Simulation summary

| formula | symmetry | case | method | remark | result |
|---|---|---|---|---|---|
| isolated system of one neutral niobium atom and one neutral gold atom | - | lowest potential curve found, separated-atom asymptote set to zero | scalar-relativistic ωB97M-V | not checked against measurements | pair interaction energy at an interatomic distance of 1.4 Å 40.52 eV; pair interaction energy at an interatomic distance of 1.5 Å 25.63 eV; pair interaction energy at an interatomic distance of 1.6 Å 16.00 eV; pair interaction energy at an interatomic distance of 1.8 Å 5.457 eV; pair interaction energy at an interatomic distance of 2 Å 0.708 eV; pair interaction energy at an interatomic distance of 2.2 Å -1.381 eV |
| gas-phase electron-impact dissociative ionization e + SiH2Cl → SiH2⁺ + Cl + 2e | - | - | ωB97M-V//ωB97X-D3(BJ) | not checked against measurements | thermochemical onset at 0 K 12.65 eV |
| substitutional C at one S site next to a vacant S site in the same S plane of freestanding single-layer 2H-WS2 | - | - | r²SCAN+rVV10 | a lower bound, as the guest's own compounds aren't counted; not checked against measurements | E_f(q=0) under W-rich conditions with graphite as the C reference 4.40 eV; E_f(q=0) under S-rich conditions with graphite as the C reference 6.95 eV |
| gaseous Hf(SH)4 | - | name: tetrakis(sulfanyl)hafnium | ωB97M-V//ωB97X-D3(BJ) | - | Hf 5d contribution to the orbital occupied by the extra electron at the optimized anion geometry 74 %; H 1s contribution to the orbital occupied by the extra electron at the optimized anion geometry 12 %; residual weight of the relaxed anion's extra-electron orbital after projecting out the occupied free-atom shells 11 %; r_rms (added-electron orbital, anion at its optimized geometry) 1.8 Å |
| wurtzite GaN with Ca on 25% of the cation sites and Ta on 12.5% of the cation sites | - | stress-free, one quasi-random Ga30Ca12Ta6N48 cell, uniform polarization reversal through the layered hexagonal structure | r²SCAN+rVV10 | not checked against measurements | ferroelectric switching barrier 215.6 meV per formula unit; E_reversed − E_initial (dopants fixed in place) 12.5 meV per formula unit; ½ΔP on switching, c-axis component 117.3 μC cm⁻² |
| interstitial B at the coincidence interface of Si-terminated CoSi2(111) with Si-terminated 3C-SiC(111) | - | most stable site, one solute atom per 1.10 nm², matched at 9:13 surface cells, rotated by 13.9°, SiC strained by 1.5% and 1.5% | r2SCAN meta-GGA | an idealized interface, with no sites tried inside the SiC | shortest B–Si interatomic distance involving the solute 1.97 Å; shortest B–Co interatomic distance involving the solute 2.25 Å; net atomic charge of the B solute (Bader) -1.40 e; Voronoi polyhedral volume of the B solute atom 9.7 Å^3 |
| gaseous NbO2(OH) | - | name: hydroxodioxoniobium | ωB97M-V//ωB97X-D3(BJ) | not checked against measurements | IP_vert 10.61 eV; adiabatic ionization energy 10.11 eV; EA (vertical) 1.81 eV; adiabatic electron affinity EA_ad 1.99 eV; vertical detachment energy of the anion 2.14 eV |
| c-Si | - | carbon–gold defect pair (C_{Si}–Au_{Si}), charge 0, spin 1/2, about Cs symmetry, nucleus: Si with 3 Si at 2.34 to 2.40 Å and 1 Au at 2.47 Å, 3.75 Å from the atom with the most spin, mean of 2 alike | r²SCAN on HSE06 geometries | - | integrated spin magnetization in the atom's Voronoi volume 0.063 electrons |
| InP | F-43m | in shear on (111) along [-1-12], other stresses relaxed | r2SCAN meta-GGA | past the first instability in r2SCAN | ρv² of the slowest elastic wave under 31.5% shear strain -1.9 GPa |
| InGaZnO4 (amorphous) | - | O atom (bonded to 3 In and 1 Ga; 3.80 Å from the defect) at an O vacancy (charge 0; the missing O was bonded to 1 In, 1 Ga and 1 Zn; nearest metals Ga at 1.8 Å, In at 2.1 Å, Zn at 2.4 Å, Ga at 2.8 Å and Ga at 3.2 Å) | r2SCAN meta-GGA | such values missed their lab check; a learned potential made the glass; it may ionize in a larger cell | C_Q(¹⁷O) 2.00 MHz; EFG tensor asymmetry 0.28 |
| polar orthorhombic (Pca21) ZrO2 with N on 3.12% of the anion sites and compensating vacancies on 1.56% of the O sites | - | (001) film at +2% biaxial strain, Zr32O61N2 cell, single domain, axis 1 the long one and 3 along the polarization as counted from fluorite | DFT-LDA | not checked against measurements | e33 -1.94 C m⁻²; e31 -1.86 C m⁻²; e32 -1.66 C m⁻²; e15 -0.36 C m⁻²; e24 0.60 C m⁻² |
| surface dissociation step CHNH2* + * → CNH2* + H* on Si/Ti-terminated Ti5Si3(0001) | - | - | optB88-vdW//rev-vdW-DF2 | not checked against measurements; the program warned about an electronic state | ΔE_r (each adsorbed species calculated separately) -0.91 eV |
| amorphous In-Ga-Zn-O (In:Ga:Zn = 5:1:6) | - | O atom (bonded to 1 In, 1 Ga and 1 Zn; to 2 In, 1 Ga and 1 Zn without the defect; 2.73 Å from the defect) at interstitial H (charge -1; as a hydroxyl; nearest metals Zn at 2.4 Å, Zn at 2.5 Å, In at 2.7 Å, Zn at 2.9 Å and Zn at 3.3 Å) | r2SCAN meta-GGA | not checked against measurements; a learned potential made the glass; it may ionize in a larger cell; metals trap two of the electrons, and in HSE06 such forms are almost never as stable as charge +1; without the cell's charged background, about 0.2 eV higher per unit of positive charge; with the core hole its sign may differ | ΔE_B(O 1s, initial state) with respect to the pristine-film O average -0.31 eV; ΔE_B(O 1s, initial state) with respect to the same site in the defect-free cell -0.68 eV |
| BAs | F-43m | slip by 1/2[1-10] on (111), in the shuffle set, with 10×10²⁰ free holes per cm³ | PBEsol on r²SCAN geometries | not checked against measurements | unstable SFE with out-of-plane relaxation only 2888 mJ/m² |
| ZnTe | F-43m | substitutional silicon impurity at the zinc site, using elemental reference phases for the atomic chemical potentials | HSE06 hybrid DFT | not checked against measurements | formation energy with the Fermi level at midgap 2.92 eV; favoured charge state with the Fermi energy at the middle of the band gap 0.00 e; ΔE_f(q = +2) with the Fermi energy at the VBM 0.87 eV; ΔE_f(q = +1) with the Fermi energy at the VBM 1.87 eV; ΔE_f(q = 0) with the Fermi energy at the VBM 2.92 eV; ΔE_f(q = -2) with the Fermi energy at the VBM 7.50 eV |
| (101) surface of α-cristobalite SiO2 with 4.9 Q³ silanols/nm² | - | band of the O-H stretch of hydrogen-bonded OH bonded to Si (the lower in wavenumber of 2 such; one mode per cell) at the reacting site after the step O-H* + SiMe2(NMe2)2 → O-SiMe2(NMe2)* + HNMe2, A_cell = 1.6 nm² | rev-vdW-DF2 | the product may have lower forms | average length of the stretching bonds 1.050 Å |
| gas-phase dissociative electron attachment e⁻ + ZnCl2(NMe3) → ZnCl(NMe3) + Cl⁻ | - | - | r²SCAN-D4//ωB97X-D3(BJ) | not checked against measurements | thermochemical onset at 0 K 1.06 eV |
| wurtzite GaN | P63mc | Sb on N's site, net spin 1 μB at charge +3 and 2 μB at charge +2 | DD-r²SCAN + one-dimensional multiphonon theory with HSE06 coupling | the spin is unsure; one vibration describes it poorly; the repulsion is overstated; such values missed their lab check badly, and real capture can be far faster | σ_p(T = 300 K) for direct multiphonon capture of a hole at a defect of charge +2 1.3e-20 cm² |
| β-Si3N4 | P6_3/m | substitutional iron impurity at the silicon site, q = -1, S = 5/2, without phonon–carrier scattering, n_def = 1×10²⁰ cm⁻³ | PBEsol (partly with r²SCAN force constants) + T-matrix and Boltzmann transport | the same calculation in r2SCAN missed its lab check on dopants that give free carriers; the defect's scattering is probably a little low; leaves out scattering by the defect's spin or reorientation; this method makes the pure crystal's conductivity far too high | mean phonon-defect scattering rate τ⁻¹ at 2 THz from the force-constant perturbation V_K alone 0.58 ns⁻¹; mean phonon-defect scattering rate τ⁻¹ at 3 THz from the force-constant perturbation V_K alone 5.3 ns⁻¹; mean phonon-defect scattering rate τ⁻¹ at 4 THz from the force-constant perturbation V_K alone 9.3 ns⁻¹; mean phonon-defect scattering rate τ⁻¹ at 6 THz from the force-constant perturbation V_K alone 86 ns⁻¹; mean phonon-defect scattering rate τ⁻¹ at 8 THz from the force-constant perturbation V_K alone 120 ns⁻¹; mean phonon-defect scattering rate τ⁻¹ at 12 THz from the force-constant perturbation V_K alone 87 ns⁻¹ |
| the gas-phase dissociation IrH(CO)3 → IrH(CO)2 + CO | - | - | PBE0-D3(BJ)//ωB97X-D3(BJ) | not checked against measurements | BDE(0 K) 2.12 eV |
| WC | P-6m2 | H at a vacancy trap on the C sublattice, H coordinated by 6 W and 8 C | r2SCAN meta-GGA | - | nearest H–W separation 2.24 Å; nearest H–C separation 2.83 Å; off-center displacement of H from the vacancy at the nearest ideal C site 0.00 Å |
| TiO2:Al (rutile, 2 Al_Ti + 1 V_O in 8 f.u.) | - | film orientation: (001), biaxial strain: +1%, space group: Cm, configuration: lowest in energy found, axes: ideal rutile cell with a ≤ b | DFT (PBEsol) | the same calculation in r2SCAN+rVV10 missed its lab check; r2SCAN+rVV10 missed a lab check of how strain shifts anatase's soft mode; undoped rutile TiO2 comes out much too soft | soft-mode frequency along the a axis 251 1/cm; ω_soft (E ∥ b) 251 1/cm; soft-mode frequency ω_s in the c direction 129 1/cm; soft-mode share of the a-axis lattice permittivity 0.17; proportion of the ionic dielectric response along b arising from the soft phonon 0.17; fraction of the c-axis ionic permittivity due to the soft mode 0.54 |
| formation of [PtCl2(OH)2(H2O)2] and H2O from [PtCl(OH)3(H2O)2], Cl⁻ and H⁺ in aqueous solution | - | - | LC-ωPBE-D3(BJ)/SMD//B3LYP-D4 with no outer waters and a literature proton hydration energy | not checked against measurements, and ωB97M-V/SMD's mean absolute error on binding constants is 8.1 log units | log_10 K (25 °C) 14.1 |
| Zr3Al | Pm-3m | Zr excess of 0.2 at.% | RPBE + transition-state theory with r²SCAN vibrations | the same calculation in r2SCAN missed its lab check on diffusion in compounds; leaves out a mechanism that could be faster; a lower path may exist | -d ln D/d(1/k_BT) at 300 °C, D being the net-transport (not tracer) diffusivity of Al 3.66 eV; log10 of the mass-transport (non-tracer) diffusion coefficient of Al in cm²/s at 100 °C -50.4; log10 of the mass-transport (non-tracer) diffusion coefficient of Al in cm²/s at 300 °C -33.5; log10 of the mass-transport (non-tracer) diffusion coefficient of Al in cm²/s at 400 °C -28.5 |